First-principles data

r2SCAN run on Sc2Pt2Ga3Al [Cm] finished: Re(ε) at 633 nm = -0.84, ε″(633 nm) = 22
r2SCAN+rVV10 run on copper vanadium selenide Cu2VSe4 [P-42m] finished: Cu-3d N(E_F) per eV per Cu atom = 0.64, V-3d N(E_F) per eV per V atom = 0.35, Se-4p N(E_F) per eV per Se atom = 0.90
r2SCAN run on NiIrSi2 [Pmc21] finished: DOS at the Fermi level = 0.31 per eV per atom
HSE06 run on bismuth copper selenide BiCuSe3 [C2/m] finished: calculated E_gap = 0.00 eV
r2SCAN run on WRh2Pd4 intermetallic [C2/m] finished: V/N = 14.6 Å3/atom
HSE06 run on phosphorus trioxide [P2_1/c] finished: calculated E_gap = 4.76 eV
r2SCAN run on barium iridium boride Ba2Ir5B4 [Fmmm] finished: principal component of the electric field gradient at the barium site = -19.1 ×10²¹ V/m², asymmetry parameter of the electric field gradient at Ba = 0.83, abs(C_Q) for Ba = 109 MHz, Ba NQR frequency ν_NQR (highest line) = 60.4 MHz, principal component of the electric field gradient at the boron site = 0.66 ×10²¹ V/m², asymmetry parameter of the electric field gradient at B = 0.59
r2SCAN shifted to the HSE06 gap run on barium neodymium rhenium nitride BaNdReN4 [P2_1/m] finished: index of refraction for b-polarized light (589 nm) = 2.44, index of refraction at 589 nm for light polarized perpendicular to the ab-plane = 2.46, n_a(589 nm) = 2.55
r2SCAN run on Ba2Au2Ga intermetallic [C2/m] finished: CIE 1976 lightness = 81, CIELAB a* = -1, b* coordinate in CIELAB colour space = 14, colour coordinate C* (CIELAB) = 14
r2SCAN with spin–orbit coupling run on barium hafnium zirconium sulfide Ba2HfZrS6 [Fm-3m] finished: k-linear conduction-band spin-splitting coefficient = 0.00 eV Å
r2SCAN run on La3CO2 [Fddd] finished: average imaginary part of the interband relative permittivity (800–2500 nm) = 2.5
r2SCAN run on lanthanum yttrium indium carbide LaY2InC [P4/mmm] finished: ε_2^inter(3 eV) = 9.7, ε_2^inter(5 eV) = 7.4
r2SCAN run on strontium molybdenum nitride Sr2Mo2N5 [Pmm2] finished: V/N = 15.4 Å3/atom
r2SCAN+rVV10 run on strontium gold arsenide Sr2AuAs [R-3m] finished: effective mass of holes in the a–b plane = 1.9 m0, m*_h,∥c = 0.44 m0
r2SCAN run on FeCu2Al3 intermetallic [P4/mmm] finished: 3d-projected electron count per Fe site in the occupied bands = 7.2, centre of gravity of the occupied Fe 3d states with respect to the Fermi energy = -1.59 eV, 3d-projected electron count per Cu site in the occupied bands = 9.7, centre of gravity of the occupied Cu 3d states with respect to the Fermi energy = -4.22 eV, 3p-projected electron count per Al site in the occupied bands = 2.5, centre of gravity of the occupied Al 3p states with respect to the Fermi energy = -4.41 eV
r2SCAN run on Ti2Pd2In [P4/mbm] finished: width of the hyperbolic region = 0.00 eV, average imaginary part of the interband relative permittivity (800–2500 nm) = 38
r2SCAN run on strontium palladium silicide Sr2PdSi3 [Fmmm] finished: 4d-projected electron count per Pd site in the occupied bands = 9.4, centre of gravity of the occupied Pd 4d states with respect to the Fermi energy = -3.17 eV, 3p-projected electron count per Si site in the occupied bands = 3.3, centre of gravity of the occupied Si 3p states with respect to the Fermi energy = -2.61 eV
r2SCAN run on Pd8CuZn2 intermetallic [C2/m] finished: abs(C_Q) for Zn = 4.51 MHz, Zn NQR frequency ν_NQR (highest line) = 1.33 MHz
r2SCAN run on LaBSe3 [P2_1/c] finished: V/N = 24.1 Å3/atom
r2SCAN run on Mg6In5Sn intermetallic [Immm] finished: ε_2^inter(0.5 eV) = 41, ε_2^inter(0.75 eV) = 13, ε_2^inter(1 eV) = 38, ε_2^inter(1.25 eV) = 25, ε_2^inter(1.5 eV) = 15, ε_2^inter(2 eV) = 26
r2SCAN+rVV10 run on Ba2La4Sb3O2 [I4/mmm] finished: plasma frequency = 2.38 eV, r.m.s. Fermi speed = 4.44 ×10⁵ m/s, ρ_0 × λ = 43.2 ×10⁻¹⁶ Ω m², minimum plasma energy ħω_p = 0.29 eV, plasma frequency along the direction where it is highest = 2.91 eV, ρ_0λ along the best axis = 29.0 ×10⁻¹⁶ Ω m²
r2SCAN run on Y6ZnGa2 intermetallic [Immm] finished: width of the hyperbolic region = 0.00 eV, average imaginary part of the interband relative permittivity (800–2500 nm) = 35
r2SCAN+U run on triphylite (LFP) finished: distance to the convex hull = 0.0 meV per atom, mass density = 3.60 g/cc [experiment: density = 3.58 g/cm³ (triphylite)]
r2SCAN with spin–orbit coupling run on CsAgMgTe2 [I-4m2] finished: valence-band split-off energy = 0.62 eV, valence-band spin splitting = 0.00 meV, conduction-band spin splitting Δ_c = 0.00 meV
r2SCAN run on strontium zirconium phosphide SrZrP2 [R3m] finished: reflectance trough wavelength = 500 nm, reflectivity at the dip wavelength = 25 %
r2SCAN run on Ca3Mg2Ga4 intermetallic [C2/m] finished: bulk modulus K = 42 GPa
r2SCAN+rVV10 run on rubidium sodium zinc arsenide Rb2NaZnAs2 [Ibam] finished: net magnetization = 0.14 μB per atom
r2SCAN+rVV10 run on BiF4 [I4/mmm] finished: electron eff. mass (ab plane) = 1.6 m0
r2SCAN run on Mg2Pt3Cu intermetallic [Cmmm] finished: principal component of the electric field gradient at the magnesium site = -0.82 ×10²¹ V/m², asymmetry parameter of the electric field gradient at Mg = 0.19, abs(C_Q) for Mg = 3.96 MHz, Mg NQR frequency ν_NQR (highest line) = 1.18 MHz, principal component of the electric field gradient at the copper site = -1.57 ×10²¹ V/m², asymmetry parameter of the electric field gradient at Cu = 0.54
r2SCAN+U run on calcium tin vanadium fluoride CaSnVF6 [P-31c] finished: mean atoms-in-molecules (AIM) basin volume for Ca = 11.9 Å³, mean atoms-in-molecules (AIM) basin volume for Sn = 20.4 Å³, mean atoms-in-molecules (AIM) basin volume for V = 10.6 Å³, mean atoms-in-molecules (AIM) basin volume for F = 16.1 Å³
r2SCAN run on Ba8RhAu4 intermetallic [R-3m] finished: volume dependence of the magnetic moment, ∂ln m/∂ln V = -2.24, bulk modulus (K) = 17.5 GPa
r2SCAN run on La2Rh4PdSn3 intermetallic [P-4m2] finished: formation energy per atom = -0.74 eV/atom